Formula, Symmetry, Case, Functional, Remark, Result
MgHf2Ni2, P4/mbm, -, DFT-PBEsol, -, single-crystal elastic constant C33 197.0 GPa; single-crystal elastic constant C44 60.51 GPa; νH 0.315; polycrystalline longitudinal sound velocity 4.449 km/s; polycrystalline transverse sound velocity 2.312 km/s; elastic Debye temperature θD 303.3 K
Ru2P3N, Pm, -, DFT-r2SCAN, -, E_form -0.3 eV per atom
ilmenite-type zinc metasilicate, -, "substitutional iron on the silicon site, substituted fraction x = 1/8", DFT-r2SCAN, -, lattice parameter along the a axis 4.783 Å; c lattice constant 13.76 Å
scandium zinc aluminum germanide (Sc3ZnAl3Ge2), P-62m, "(10-10) surface, film thickness 11.7 Å", DFT-PBEsol, -, E_surf 1.3 J/m^2
RuAsO4, I41md, -, HSEsol, "doubtful: the run may have ended in a false, metastable or unconverged electronic or spin state", N(E) within ~0.4 eV of EF 0.220 states/eV per atom
(001) Fr5HF4 surface, I4/m, film thickness 6.1 Å, DFT-HSE06, -, calculated energy gap 3.2 eV
calcium magnesium nickel germanide (CaMgNiGe2), I-4m2, "substitutional strontium on the calcium site, substituted fraction x = 1/5", WC, doubtful: it includes the strain energy of another functional's geometry, energy of substitution 0.0 eV
Au3Ag2, P4/m, "neutral Ag-on-Au antisite (next to 8 Ag and 4 Au), 30-atom cell, Au-rich", SevenNet-l3i5 (machine-learned potential), -, formation energy 0.2 eV
(010) double perovskite calcium magnesium tungstate surface, -, film thickness 5.6 Å, DFT-r2SCAN, -, valence band maximum below the vacuum level 5.2 eV
FrLiMgTe2, I-4m2, "(100) surface, 13.9 Å film", DFT-PBEsol, -, E_surf 0.4 J/m^2
Ga2S2Te, R-3m, "two-dimensional (2D) nanosheet, 2 layers thick", DFT (LDA), -, energy of cleavage 0.2 J/m^2
Ag2Zn2AlGaSe6, P1, -, DFT-PBEsol, -, E_form -0.5 eV per atom